Computed values

Calculations on Ge substituting for B in B2Te5 (I4/m) (1 in 8) with PBE+rVV10L yield a calculated HOMO-LUMO energy gap ΔEHL of 0.000 eV.
With HSE06@PBE, we obtain for Ga substituting for C in LiC (Immm) (1 in 16) a calculated HOMO-LUMO energy gap ΔEHL of 1.726 eV, a cell spin magnetic moment of 1 μB and a largest single-site spin moment (m_max) of 0.189 μB.